First-principles data

Mg4Ru5P2 (space group Pbam) by r²SCAN => real part of the dielectric function at 633 nm 2.9, imaginary part of the dielectric function at 633 nm 15
La2Cu3Zn4Ga (space group P-4m2) by r²SCAN => real part of the dielectric function at 633 nm -12, imaginary part of the dielectric function at 633 nm 16
Mg6PtBi2 (space group P-62m) by r²SCAN => real part of the dielectric function at 633 nm 10, imaginary part of the dielectric function at 633 nm 23
Pd12CuSn3 (space group P4/mmm) by r²SCAN => real part of the dielectric function at 633 nm -8.6, imaginary part of the dielectric function at 633 nm 24
Cu3AsS4 (space group P-43m) by r²SCAN => real part of the dielectric function at 633 nm 6.8, imaginary part of the dielectric function at 633 nm 6.9
ScZr12Al3 (space group P4/mmm) by r²SCAN => real part of the dielectric function at 633 nm -4.0, imaginary part of the dielectric function at 633 nm 23
NbPd9Zn2 (space group P4/mmm) by r²SCAN => real part of the dielectric function at 633 nm -5.7, imaginary part of the dielectric function at 633 nm 38
YHfZr2P4 (space group P2/m) by r²SCAN => real part of the dielectric function at 633 nm 1.6, imaginary part of the dielectric function at 633 nm 8.0